DFT results

ωB97X-D3(BJ) predicts that the gas-phase protolysis Rh(CH2CHCHCH2)Cp + CH3C(O)OH → Rh(CH2CHCHCH2)(CH3C(O)O) + CpH has a reaction entropy at 298 K and 1 bar of 7.5 J/(mol K) and a zero-point contribution to the reaction enthalpy of -4.8 kJ/mol.